First-principles data

Formula; Space group; Case; Functional; Remark; Result
trigonal Li2H6PtO6; No. 147; under biaxial strain of -2.25% in the (0001) plane; rVV10; -; lowest optical phonon frequency at Γ (imaginary shown as negative) 165.5 cm^-1
trigonal W2TiSi2C5; No. 156; -; SCAN+rVV10; -; electronic DOS in a window of about ±0.2 eV centered on the Fermi energy 0.448 states/eV per atom
trigonal InSiS3; No. 162; under biaxial strain of -1% in the (0001) plane; rVV10; -; lowest optical phonon frequency at Γ (imaginary shown as negative) 44.35 cm^-1
rhombohedral Mg2Cd4ZnSe7; No. 160; -; PET-MAD-S 1.6+D3(BJ) (machine-learned potential); without LO-TO splitting; highest Γ-point phonon frequency 331 cm^-1